* the gas-phase reaction Ru(allyl)2(CO)2 + NH3 → Ru(allyl)(NH2)(CO)2 + propene: ωB97M(2)//PBE0-D3(BJ) (remark: not checked against measurements) heat of reaction at 298 K (ΔH, negative if exothermic) 98.0 kJ mol⁻¹
* ZnO(0001) (wurtzite, hydroxylated, 5.6 bridging OH/nm²), C atom (in C2H6Al; bonded to 3 H and Al; C-Al 1.96 Å) of reacted AlMe2Cl (split into C2H6Al (on O) and Cl (on Zn)), adsorbed at an areal density of 0.92/nm²: r²SCAN on r²SCAN+rVV10 geometries (remark: the slab has an unscreened polarization field; other products may be lower) ground-state partial charge on C from Bader analysis -0.71 e, atoms-in-molecules (AIM) charge on C with the core vacancy present and its charge counted -1.35 e, Bader electron gain ΔN of the adsorbate in response to core ionization (overestimates the transferred charge) 0.13
* gas-phase reaction Ca(C5Me5)2 → Ca(C5Me5) + C5Me5: a collision-limit estimate on r²SCAN-D4//PBE0-D3(BJ) (remark: not checked against measurements) log10 of an upper bound on the high-pressure rate constant in s⁻¹ at 200 °C -15.1, log10 of an upper bound on the high-pressure rate constant in s⁻¹ at 300 °C -8.8, log10 of an upper bound on the high-pressure rate constant in s⁻¹ at 400 °C -4.3
* otherwise hydrogen-terminated Si(110) surface, band of the umbrella of GeH3 bonded to Si (one mode per cell) at the reacting site before the step GeH3* → GeH* + H2(g) (at two bonded surface atoms (Si-GeH3 and Si-H)), supercell cross-section 1.3 nm²: r²SCAN+rVV10 (remark: not checked against measurements; this method's intensities are noisy on Si and Ge, and weak ones by twofold or more) absolute IR intensity A per cell (E-field perpendicular to the surface) 80 km/mol